- zircon (ZrSiO4), defect pair of a missing O atom and a La-for-Zr substitution (v_O–La_Zr), q = -1: r²SCAN (remark: such values missed their lab check) initial-state chemical shift of the O 1s binding energy with respect to the defect-free host, averaged over 3 atoms located 3.4 Å from the center of the defect -0.42 eV
- beta-gallium oxide (C2/m, no. 12), defect pair of a S-for-O substitution and a N-for-O substitution (S_O–N_O), charge state +1, at the O site coordinated by 3 Ga at 1.84–1.94 Å: r²SCAN (remark: such values missed their lab check) initial-state ΔEB(O 1s) w.r.t. perfect crystal (avg. of 2 atoms at r = 2.7 Å from defect center, lower-valued of 2 site types at this r) 0.20 eV, initial-state O 1s core-level binding energy shift relative to the pristine crystal, averaged over 2 atoms at 2.7 Å from the defect center (higher value of 2 inequivalent site types at that distance) 0.30 eV, initial-state chemical shift of the O 1s binding energy with respect to the defect-free host, averaged over 2 atoms located 3.3 Å from the center of the defect 0.26 eV, initial-state chemical shift of the O 1s binding energy with respect to the defect-free host, averaged over 2 atoms located 3.6 Å from the center of the defect 0.36 eV, initial-state chemical shift of the O 1s binding energy with respect to the defect-free host, averaged over 2 atoms located 4.0 Å from the center of the defect 0.53 eV
- baddeleyite-type hafnium oxide, defect pair of a Zr-for-Hf substitution and a Sn-for-Hf substitution (Zr_Hf–Sn_Hf), q = -2: r²SCAN (remark: such values missed their lab check) initial-state O 1s BE shift vs. pristine bulk (one atom, 4.2 Å from defect center) -0.54 eV, initial-state O 1s BE shift vs. pristine bulk (one atom, 4.3 Å from defect center) -0.62 eV, initial-state O 1s BE shift vs. pristine bulk (one atom, 5.9 Å from defect center) -0.54 eV
- monoclinic zirconia, defect pair of a Ge-for-Zr substitution and a Ge-for-Zr substitution (Ge_Zr–Ge_Zr), q = 0: r²SCAN (remark: such values missed their lab check) initial-state O 1s BE shift vs. pristine bulk (one atom, 2.9 Å from defect center) -0.12 eV, initial-state O 1s BE shift vs. pristine bulk (one atom, 3.0 Å from defect center) 0.23 eV, initial-state O 1s BE shift vs. pristine bulk (one atom, 3.4 Å from defect center) -0.70 eV, initial-state O 1s BE shift vs. pristine bulk (one atom, 3.7 Å from defect center) 0.08 eV, O 1s binding energy shift from the defect-free crystal in the initial-state approximation, for one atom 3.8 Å from the defect centre (lower value of 2 site types at this distance) 0.22 eV, initial-state O 1s core-level shift (CLS, binding-energy scale) from pristine bulk for one atom in the shell 3.8 Å from the defect center, higher in value of the shell's 2 site classes 0.40 eV
- hexagonal lanthanum oxide, defect pair of a Si-for-La substitution and a Si-for-La substitution (Si_La–Si_La), q = 0: r²SCAN (remark: such values missed their lab check) initial-state O 1s BE shift vs. pristine bulk (one atom, 1.5 Å from defect center) 0.08 eV, initial-state O 1s BE shift vs. pristine bulk (one atom, 2.0 Å from defect center) 0.14 eV, initial-state chemical shift of the O 1s binding energy with respect to the defect-free host, averaged over 2 atoms located 2.3 Å from the center of the defect 0.42 eV, initial-state chemical shift of the O 1s binding energy with respect to the defect-free host, averaged over 2 atoms located 3.2 Å from the center of the defect 0.39 eV, initial-state O 1s BE shift vs. pristine bulk (one atom, 3.5 Å from defect center) -0.32 eV, initial-state O 1s BE shift vs. pristine bulk (one atom, 3.8 Å from defect center) 0.63 eV
- rutile GeO2 (P42/mnm), As on Ge's site next to Si on Ge's site, charge +1: r²SCAN (remark: such values missed their lab check) initial-state O 1s BE shift vs. pristine bulk (one atom, 0.8 Å from defect center) 0.75 eV, initial-state chemical shift of the O 1s binding energy with respect to the defect-free host, averaged over 2 atoms located 2.0 Å from the center of the defect 0.22 eV, initial-state O 1s BE shift vs. pristine bulk (one atom, 2.1 Å from defect center) 0.90 eV, initial-state chemical shift of the O 1s binding energy with respect to the defect-free host, averaged over 2 atoms located 2.6 Å from the center of the defect 0.73 eV, initial-state Ge 2p BE shift vs. pristine bulk (one atom, 2.6 Å from defect center) 0.37 eV, initial-state Ge 2p BE shift vs. pristine bulk (one atom, 2.7 Å from defect center) 0.43 eV
- zircon-type hafnium silicate, defect pair of a H interstitial defect and a N-for-O substitution (H_i–N_O), q = +2: r²SCAN (remark: such values missed their lab check) initial-state O 1s BE shift vs. pristine bulk (one atom, 2.7 Å from defect center) 1.07 eV, initial-state O 1s BE shift vs. pristine bulk (one atom, 2.8 Å from defect center) 0.95 eV, initial-state Si 2p BE shift vs. pristine bulk (one atom, 2.9 Å from defect center) 0.60 eV, initial-state Si 2p BE shift vs. pristine bulk (one atom, 3.1 Å from defect center) 1.24 eV, initial-state O 1s BE shift vs. pristine bulk (one atom, 3.1 Å from defect center) 0.87 eV, initial-state O 1s BE shift vs. pristine bulk (one atom, 3.3 Å from defect center) 0.68 eV